Simulation summary

In substituting for Sn in Rh6SnSb [Fm-3m] (1 in 4) was studied in r²SCAN+SOC (remark: doubtful: it includes the strain energy of another functional's geometry), where its substitution energy equals 0.42 eV.

Within HSE06, a Ge dopant on an Al site (Ge$_\text{Al}$) (site 4 of 6) in Al$_{3}$As$_{2}$Sb [P1] (site fraction 1/12) (remark: doubtful: it includes the strain energy of another functional's geometry) is found to have a substitution energy of 1.69 eV.

Within r²SCAN, a Pb dopant on an In site (Pb$_\text{In}$) (next to 2 Ir) in SrIrIn$_{4}$ [Pmma] (site fraction 1/16) is found to have a substitution energy of 0.83 eV.

Sb substituting for S (3-fold site) in Cs2PbZn2S4 [C2/m] (1 in 12) was studied in HSE06 (remark: doubtful: it includes the strain energy of another functional's geometry), where its substitution energy equals 2.65 eV.

Within HSE06, an As dopant on an O site (As$_\text{O}$) (next to 1 Sn) in K2NiF4-type Ba$_{2}$SnO$_{4}$ (site fraction 1/20) (remark: doubtful: it includes the strain energy of another functional's geometry) is found to have a substitution energy of 6.18 eV.

A Ti dopant on a Nb site (Ti$_\text{Nb}$) (site 1 of 3) in Nb$_{5}$WC$_{2}$N$_{4}$ [Imm2] (site fraction 1/10) was studied in rev-vdW-DF2 (remark: doubtful: it includes the strain energy of another functional's geometry), where its substitution energy equals -0.27 eV.

Within PET-OMat-S (machine-learned potential), a La dopant on a Ti site (La$_\text{Ti}$) (6-fold site) in epsilon-TiO (site fraction 1/18) is found to have a substitution energy of 2.24 eV.

Within optB88-vdW, a Sn dopant on a Pb site (Sn$_\text{Pb}$) in SrYPb$_{6}$ [Fm-3m] (site fraction 1/24) (remark: doubtful: it includes the strain energy of another functional's geometry) is found to have a substitution energy of -0.04 eV.

A Si dopant on a Sn site (Si$_\text{Sn}$) in AuCu$_{4}$Sn [F-43m] (site fraction 1/4) was studied in PBEsol, where its substitution energy equals 0.58 eV.

Within vdW-DF3-opt1, a N dopant on a C site (N$_\text{C}$) in TiCrC$_{2}$ [P6$_{3}$/mmc] (site fraction 1/16) (remark: doubtful: it includes the strain energy of another functional's geometry) is found to have a substitution energy of -1.54 eV.

A Cl dopant on a S site (Cl$_\text{S}$) in UPS [P4/nmm] (site fraction 1/8) was studied in PET-OMat-S (machine-learned potential), where its substitution energy equals 0.55 eV.

Within LDA, a Pb dopant on a Pt site (Pb$_\text{Pt}$) in damiaoite (PtIn$_{2}$) (site fraction 1/8) (remark: doubtful: it includes the strain energy of another functional's geometry) is found to have a substitution energy of 1.85 eV.

A Se dopant on a Te site (Se$_\text{Te}$) (site 3 of 4) in CdHg$_{5}$S$_{2}$Te$_{4}$ [P3m1] (site fraction 1/12) was studied in MACE-MPA-0 (machine-learned potential), where its substitution energy equals -0.14 eV.

Within PET-OMat-S (machine-learned potential), a Re dopant on a Nb site (Re$_\text{Nb}$) in Nb$_{3}$Al$_{2}$C [P4$_{1}$32] (site fraction 1/12) is found to have a substitution energy of 0.96 eV.

Within MACE-MPA-0 (machine-learned potential), a vanadium dopant on a Ti site in ScHf$_{2}$Zr$_{4}$Ti [P4/mmm] (site fraction 1/4) is found to have a substitution energy of 0.56 eV.

A Ta dopant on an Y site (Ta$_\text{Y}$) in Mg$_{7}$Y$_{3}$Ru [P6$_{3}$/mmc] (site fraction 1/12) was studied in PET-OMat-S (machine-learned potential), where its substitution energy equals 1.75 eV.

A Li dopant on a Cu site (Li$_\text{Cu}$) in Ti$_{5}$CuSb$_{2}$ [C2/c] (site fraction 1/4) was studied in PBEsol, where its substitution energy equals 1.26 eV.

Within PET-OMat-S (machine-learned potential), a Ta dopant on a Hf site (Ta$_\text{Hf}$) in HfMn [Fd-3m] (site fraction 1/12) is found to have a substitution energy of 0.13 eV.

Within HSE06, a Cl dopant on a Ge site (Cl$_\text{Ge}$) in GeAs$_{2}$Te$_{4}$ [R-3m] (site fraction 1/4) (remark: doubtful: it includes the strain energy of another functional's geometry) is found to have a substitution energy of 0.75 eV.

Within r²SCAN, As substituting for S (site 1 of 2) in Cu2CdSiS3Te [Cm] (1 in 12) is found to have a substitution energy of 1.56 eV.

An Au dopant on a Cu site (Au$_\text{Cu}$) in BaCu$_{2}$O$_{2}$ [I4$_{1}$/amd] (site fraction 1/12) was studied in PBEsol, where its substitution energy equals 0.46 eV.

Within TM, an Y dopant on a Pt site (Y$_\text{Pt}$) in L12 TiPt$_{3}$ (site fraction 1/24) (remark: doubtful: it includes the strain energy of another functional's geometry) is found to have a substitution energy of 1.50 eV.

Within r²SCAN, a Ca dopant on a Ba site (Ca$_\text{Ba}$) in BaIrCu [C2/m] (site fraction 1/12) is found to have a substitution energy of -0.12 eV.

Within HSE06, a Cd dopant on a Ni site (Cd$_\text{Ni}$) in Ni$_{2}$SiO$_{4}$ [Fd-3m] (site fraction 1/8) is found to have a substitution energy of 1.77 eV.